amorphous Si19.3B13.3Sr4.4O63; r2SCAN with HSE06's shift (remark: a learned potential made the glass); computed E_Tauc 7.096 eV; n(633 nm) 1.514
amorphous Zr73La27 oxide; r2SCAN with HSE06's shift (remark: a learned potential made the glass); computed E_Tauc 5.119 eV; n(633 nm) 2.143
amorphous Al15.4Ti11Zr5.9La4.4O63.4; r2SCAN with HSE06's shift (remark: a learned potential made the glass); computed E_Tauc 4.315 eV; n(633 nm) 2.046
amorphous Sb58Se29Te13; r2SCAN with HSE06's shift (remark: a learned potential made the glass; this method failed a lab check: Tauc gap, between like materials); computed E_Tauc 0.556 eV
amorphous Ti23.6Si5.1Ge3La2O66.3; r2SCAN with HSE06's shift (remark: a learned potential made the glass); computed E_Tauc 4.253 eV; n(633 nm) 2.144
amorphous Y91Al9 oxide; r2SCAN with HSE06's shift (remark: a learned potential made the glass); computed E_Tauc 5.200 eV; n(633 nm) 1.961
amorphous Zr20.4Hf17.3O36.1N26.2; r2SCAN with HSE06's shift (remark: a learned potential made the glass); computed E_Tauc 3.195 eV; n(633 nm) 2.501
amorphous Si27.1Al4.9Mg3.2O64.8; r2SCAN with HSE06's shift (remark: a learned potential made the glass); computed E_Tauc 6.747 eV; n(633 nm) 1.498
amorphous Al20.9P8.2Si6.4O64.5; r2SCAN with HSE06's shift (remark: a learned potential made the glass); computed E_Tauc 6.564 eV; n(633 nm) 1.563
amorphous Al28B7Ca6.2O58.8; r2SCAN with HSE06's shift (remark: a learned potential made the glass); computed E_Tauc 5.925 eV; n(633 nm) 1.640
amorphous Si17.2Al11.7P5.5O65.6; r2SCAN with HSE06's shift (remark: a learned potential made the glass); computed E_Tauc 6.705 eV; n(633 nm) 1.516
non-crystalline Ta0.59Nb0.22Zr0.1Ga0.09O2.36; r2SCAN with HSE06's shift (remark: a learned potential made the glass); computed E_Tauc 4.564 eV; n(633 nm) 2.071
amorphous Ti48La35Nb17 oxide; r2SCAN with HSE06's shift (remark: a learned potential made the glass); computed E_Tauc 4.306 eV; n(633 nm) 2.209
amorphous germanium-tellurium-selenium (26 at.% Ge, 34 at.% Te and 40 at.% Se); r2SCAN with HSE06's shift (remark: a learned potential made the glass; this method failed a lab check: Tauc gap, between like materials); computed E_Tauc 1.019 eV
amorphous germanium-tellurium-selenium (49 at.% Ge, 28 at.% Te and 23 at.% Se); r2SCAN with HSE06's shift (remark: a learned potential made the glass; this method failed a lab check: Tauc gap, between like materials); computed E_Tauc 0.419 eV
amorphous Ta52Ti28Nb20 oxide; r2SCAN with HSE06's shift (remark: a learned potential made the glass); computed E_Tauc 4.322 eV; n(633 nm) 2.172
amorphous Nb11.3Ti8.3W5.3Zr4.7O70.3; r2SCAN with HSE06's shift (remark: a learned potential made the glass); computed E_Tauc 4.024 eV; n(633 nm) 2.188
amorphous Al38.7Si2O53.3N5.9; r2SCAN with HSE06's shift (remark: a learned potential made the glass); computed E_Tauc 5.199 eV; n(633 nm) 1.715
amorphous Hf30Si3.3O66.7; r2SCAN with HSE06's shift (remark: a learned potential made the glass); computed E_Tauc 5.644 eV; n(633 nm) 2.034
amorphous Ge30Te40Se30; r2SCAN with HSE06's shift (remark: a learned potential made the glass; this method failed a lab check: Tauc gap, between like materials); computed E_Tauc 0.729 eV
amorphous Zr56Ti19Ta15Al10 oxide; r2SCAN with HSE06's shift (remark: a learned potential made the glass); computed E_Tauc 4.575 eV; n(633 nm) 2.148
amorphous Al27.9Si8.5Ba2.3O61.2; r2SCAN with HSE06's shift (remark: a learned potential made the glass); computed E_Tauc 5.822 eV; n(633 nm) 1.625
amorphous Si23.9B7.7Al3.5O64.8; r2SCAN with HSE06's shift (remark: a learned potential made the glass); computed E_Tauc 7.589 eV; n(633 nm) 1.482
amorphous B22.6Ca21.7O55.7; r2SCAN with HSE06's shift (remark: a learned potential made the glass); computed E_Tauc 6.641 eV; n(633 nm) 1.670